KGeH3 (germylpotassium) (P2_1/m, monoclinic), self-trapped hole (STH); r²SCAN; EST 0.57 eV; energy level above the valence band maximum 1.80 eV; lattice deformation energy 1.23 eV; hopping barrier 0.19 eV
ThK2SeS2 (C2/m, monoclinic), self-trapped hole (STH); r2SCAN+rVV10; EST 0.43 eV; energy level above the valence band maximum 1.34 eV; lattice deformation energy 0.91 eV
InSb2S4Cl (C2/m, monoclinic), small electron polaron; r2SCAN+rVV10 (remark: no self-trapped carrier was found); EST 0.00 eV
huntite-type neodymium gallium borate, small electron polaron; r²SCAN; EST 0.82 eV; level position below the CBM 3.07 eV; lattice deformation energy 2.25 eV
LiNbO2 (P63/mmc), self-trapped hole; r²SCAN (remark: no self-trapped carrier was found); EST 0.00 eV
C19H13BrO3S (P-1, triclinic), self-trapped hole (STH); r2SCAN+rVV10; EST 0.11 eV; energy level above the valence band maximum 0.23 eV; lattice deformation energy 0.12 eV
Ca2Sb2S5 (P2_1/c, monoclinic), self-trapped hole (STH); r2SCAN+rVV10 (remark: no self-trapped carrier was found); EST 0.00 eV
Fr2ZrW3O12 (C2), self-trapped electron; r²SCAN; EST 0.53 eV; level position below the CBM 1.30 eV; lattice deformation energy 0.77 eV; hopping barrier 0.08 eV
RuC4O4 (ruthenium tetracarbonyl) (Ibam, orthorhombic), self-trapped hole (STH); r2SCAN+rVV10 (remark: no self-trapped carrier was found); EST 0.00 eV
Bi2P4O13 (C2/c), self-trapped electron; r²SCAN; EST 1.31 eV; level position below the CBM 3.32 eV; lattice deformation energy 2.01 eV; hopping barrier 0.67 eV
AuKS5 (Ibam, orthorhombic), small electron polaron; r²SCAN; EST 0.25 eV; level position below the CBM 1.19 eV; lattice deformation energy 0.94 eV; hopping barrier 0.25 eV
In2Se2S (C2/m, monoclinic), small electron polaron; r2SCAN+rVV10 (remark: The perfect crystal gains by a distortion that a defect or a carrier set off in another calculation, so it is probably unstable at 0 K, and these numbers are for the undistorted form; no self-trapped carrier was found); EST 0.00 eV
ScNbO4 (Pnc2), self-trapped electron; r²SCAN; EST 0.51 eV; level position below the CBM 1.30 eV; lattice deformation energy 0.79 eV; hopping barrier 0.11 eV
chalcopyrite Ga2AsP, small electron polaron; r²SCAN (remark: no self-trapped carrier was found); EST 0.00 eV
Mg2SrN2 (P-3m1, trigonal), self-trapped hole (STH); r²SCAN (remark: no self-trapped carrier was found); EST 0.00 eV
HP2-silicon(IV) sulfide, self-trapped hole (STH); r²SCAN; EST 0.19 eV; energy level above the valence band maximum 0.87 eV; lattice deformation energy 0.68 eV
o-MgB12C2, self-trapped hole (STH); r²SCAN (remark: no self-trapped carrier was found); EST 0.00 eV
InSbS (C2/m, monoclinic), self-trapped hole (STH); r2SCAN+rVV10 (remark: no self-trapped carrier was found); EST 0.00 eV
beta-indium(II) selenide (P6_3/mmc, hexagonal), small electron polaron; r2SCAN+rVV10 (remark: no self-trapped carrier was found); EST 0.00 eV
gamma-lithium metaborate, small electron polaron; r²SCAN (remark: no self-trapped carrier was found); EST 0.00 eV
Pb(OH)I (Pnma), self-trapped hole; r²SCAN; EST 0.36 eV; energy level above the valence band maximum 1.34 eV; lattice deformation energy 0.98 eV; hopping barrier 0.11 eV
InCd2AgSe4 (I-42m, tetragonal), small electron polaron; r2SCAN+rVV10 (remark: no self-trapped carrier was found); EST 0.00 eV
Pd(IO3)2 (Pbca), self-trapped electron; r2SCAN+rVV10; EST 0.24 eV; level position below the CBM 0.79 eV; lattice deformation energy 0.55 eV; hopping barrier 0.13 eV
monoclinic lanthanum orthotantalate, self-trapped hole (STH); r²SCAN; EST 0.70 eV; energy level above the valence band maximum 1.92 eV; lattice deformation energy 1.22 eV
WAlO4 (C2/m, monoclinic), small electron polaron; r²SCAN; EST 0.41 eV; level position below the CBM 1.05 eV; lattice deformation energy 0.64 eV; hopping barrier 0.15 eV
cerussite (lead(II) carbonate), small electron polaron; r²SCAN; EST 0.20 eV; level position below the CBM 2.47 eV; lattice deformation energy 2.27 eV
Mg2SeS (R-3m), self-trapped electron; r²SCAN (remark: no self-trapped carrier was found); EST 0.00 eV
C32H22F10N2O6 (P-1, triclinic), small electron polaron; r2SCAN+rVV10 (remark: the carrier may be free); EST 0.39 eV; level position below the CBM 0.82 eV; lattice deformation energy 0.43 eV
AgSrSF (P4/nmm, tetragonal), small electron polaron; r²SCAN (remark: The perfect crystal gains by a distortion that a defect or a carrier set off in another calculation, so it is probably unstable at 0 K, and these numbers are for the undistorted form; no self-trapped carrier was found); EST 0.00 eV
2H-CuYO2, self-trapped hole (STH); r²SCAN; EST 0.19 eV; energy level above the valence band maximum 0.70 eV; lattice deformation energy 0.51 eV
SrO2 (Pnma), self-trapped hole; r²SCAN; EST 0.99 eV; energy level above the valence band maximum 2.30 eV; lattice deformation energy 1.31 eV; hopping barrier 0.43 eV
NiAs-type magnesium telluride (P6_3/mmc, hexagonal), self-trapped hole (STH); r2SCAN+rVV10 (remark: no self-trapped carrier was found); EST 0.00 eV